Computed values

GGA-PBEsol predicts that cubic GaAgAuSc in F-43m, no. 216 has a mean atomic volume of 17.2 A^3/atom.
HSE06 hybrid DFT gives monoclinic NiHf2Si2 in C2/m, no. 12 a density of states N(E) averaged over approximately EF ± 0.2 eV of 0.395 states/eV per atom.
DFT-LDA predicts that germanium at the gallium position in tetragonal Ga2S3 in I4_1md, no. 109 (1 out of 16) (remark: doubtful: it includes the strain energy of another functional's geometry) has a substitutional energy of 1.94 eV.
GGA-PBEsol predicts that the monoclinic Sm2OS2(010) surface in P2_1/c, no. 14 (3.5 Å thick film) has an average nearest-neighbor distance ⟨dNN⟩ of 2.364 Å, a film thickness (nucleus to nucleus) of 3.162 Å and a min. internuclear distance of 2.161 Å.
HSE06 hybrid DFT predicts that KNbP2O8 in C2/c has a unit cell dimension a of 8.900 Å, a b of 9.188 Å and a c of 9.088 Å.
GGA-PBEsol predicts that monoclinic Nb2TaC3 in C2/m, no. 12 has a density of states N(E) averaged over approximately EF ± 0.4 eV of 0.335 states/eV per atom.
HSE06 hybrid DFT predicts that SNAS (Sr3Al3Si2NbO14) has a threshold energy for strong absorption (10 per micrometer) of 5.684 eV, a reflectance at 589 nm of 7.399 %, an optical constant n at 589 nm of 1.747, an optical extinction coefficient at a wavelength of 589 nm of 0.000, an optical constant n at 193 nm of 1.907 and an optical extinction coefficient at a wavelength of 193 nm of 0.394.
GGA-PBEsol gives a neutral nitrogen vacancy (next to 1 Ga, 1 Sc and 2 Y) in monoclinic GaSc2YN4 in Pm, no. 6 (32-atom host supercell) (remark: doubtful: the moment doesn't fit the electron count, so bands are partly filled on this k-mesh) a M_tot per cell of 0.852 Bohr magnetons and a maximum local spin moment of 0.051 Bohr magnetons.
GGA-PBEsol predicts that Cs2PdNiH6 in P-3m1 (remark: doubtful: the gap is so narrow that the bands may be crossed or inverted) has a theoretical band gap of 0.10 eV.
r2SCAN meta-GGA gives the cubic SnNb4Se8(001) surface in F-43m, no. 216 (10.5 Å thick film) an E_surf of 0.22 J/m2.
SOGGA11 predicts that cobalt at the copper position (next to 4 Ag, 4 Ni and 4 Sn) in monoclinic Sn4Cu2Ag7Ni3 in Pm, no. 6 (1 out of 4) has a density of states N(E) averaged over approximately EF ± 0.4 eV of 0.489 states/eV per atom, a spin polarisation in the vicinity of the Fermi level of -2.81 %, a M_tot per cell of 0.248 Bohr magnetons and a maximum local spin moment of 0.249 Bohr magnetons.
TM predicts that orthorhombic Ga2NiIr2Zr3Mg in Amm2, no. 38 (remark: doubtful: it includes the strain energy of another functional's geometry) has an E_form of -0.69 eV atom⁻¹.
r2SCAN+D3(BJ)-ATM predicts that the orthorhombic BaSO4(001) surface in Pnma, no. 62 (7.1 Å thick film) has an IP of 7.01 eV.
r2SCAN meta-GGA gives tetragonal Al2InTi9 in P4/mmm, no. 123 a density of states N(E) averaged over approximately EF ± 0.4 eV of 1.144 states/eV per atom.
HSE06 hybrid DFT gives CuNi3Sn2Sb in Cm a theoretical band gap of 0.00 eV.
SevenNet-l3i5 (machine-learned potential) gives zirconium at the hafnium position in tetragonal HfSrO3 in I4/mcm, no. 140 (1 out of 8) a substitutional energy of 0.81 eV.
optPBE-vdW predicts that the α-TeVO4(001) surface in P2_1/c, no. 14 (12.1 Å thick film) has a maximum local spin moment of 1.025 Bohr magnetons.
r2SCAN meta-GGA predicts that a neutral lanthanum vacancy in rhombohedral ZnPdLa2O6 in R-3, no. 148 (30-atom host supercell) has a M_tot per cell of 2.999 Bohr magnetons and a maximum local spin moment of 0.523 Bohr magnetons.
DFT-LDA predicts that tetragonal SnPd8 in I4/mmm, no. 139 has a theoretical band gap of 0.00 eV.
HSE06 hybrid DFT predicts that orthorhombic ordered K2Na0.75Li0.25P in Imm2, no. 44 has a theoretical band gap of 1.11 eV.
DFT-LDA predicts that Ta3CrAl2C2 in P3m1 has a density of states N(E) averaged over approximately EF ± 0.4 eV of 0.475 states/eV per atom.
HISS gives the tetragonal Ru5Zr4Y(110) surface in P4/mmm, no. 123 (9.2 Å thick film) a theoretical band gap of 0.00 eV.
SevenNet-0 (machine-learned potential) predicts that the B1 NpSb(001) surface (18.4 Å thick film) has an E_surf of 0.60 J/m2.
r2SCAN meta-GGA gives trigonal Al2Ni3PdZr2 in P3m1, no. 156 a density of states N(E) averaged over approximately EF ± 0.4 eV of 0.576 states/eV per atom.